First-principles data

Within PBEsol on HSE06 geometries, oxygen incorporated on the nitrogen sublattice next to gallium incorporated on the aluminum sublattice (ON–GaAl) in wurtzite AlN (charge 0, spin 1/2, about Cs symmetry, nucleus: Al with 4 N at 1.89 to 1.90 Å, 5.34 Å from the atom with the most spin, mean of 2 alike) (remark: this charge is never the stable one; the isotropic part lacks core polarization) is found to have a ²⁷Al Fermi contact coupling A_iso of 9.39 MHz and a b(²⁷Al) = (A_∥ − A_iso)/2 of 0.37 MHz. Within HSE06, yttrium incorporated on the aluminum sublattice next to carbon incorporated on the oxygen sublattice (YAl–CO) in α-Al2O3 (space group R-3c, #167) (charge +1, spin 1/2, about C1 symmetry, nucleus: Al with 5 O at 1.84 to 1.99 Å and 1 C at 1.98 Å, 1.98 Å from the atom with the most spin) (remark: a lower, rearranged state exists; the isotropic part lacks core polarization) is found to have a ²⁷Al Fermi contact coupling A_iso of -33.7 MHz and a b(²⁷Al) = (A_∥ − A_iso)/2 of 0.66 MHz.